First-principles data

crystal & system & method & remark & energy relative to the polar form [meV per 4-atom cell] \\
\hline
SnS-type SnGeSe$_2$ monolayer, GeSe side up and SnSe side down & paraelectric reference structure, own optimized lattice constants & DFT (PBEsol) & not checked against measurements & 35.96 \\